Calculated properties

DFT-HSE06 predicts that the (10-10) surface of intermetallic Nb2Co3Al [P63/mmc] (4.2 Å film) has a work function of 3.80 eV.

DFT-HSE06 gives the (100) surface of intermetallic FeNi5Ga2 [I4/mmm] (3.7 Å film) a net magnetic moment of 0.87 μB per atom.

HSE12s predicts that the calcium gallium germanide Ca5GaGe2 [I4/mcm] has a density of states within about 0.4 eV of the Fermi level of 0.512 states/eV per atom.

DFT-PBEsol gives SbAlTe3 [P21/m] a calculated band gap of 0.00 eV.

SevenNet-l3i5 (machine-learned potential) predicts that the neutral point defect V(F) (site 1 of 3) in magnesium silver fluoride Mg2AgF5 [Cmcm] (48-atom cell, from the pure elements) has a formation energy of 4.53 eV.

DFT-r2SCAN gives a neutral Sn-on-Cd antisite in CdSnBi2 [I-42d] (32-atom cell) a mean outward shift of the defect site's first shell of neighbours of 0.071 Å and a largest shift of a host atom of 0.119 Å.

DFT-r2SCAN gives TeSeO4 [Ima2] a mean electron effective mass of 0.51 electron masses.

DFT-PBEsol gives intermetallic Pt2Al3 [C2/m] a density of states within about 0.4 eV of the Fermi level of 0.189 states/eV per atom.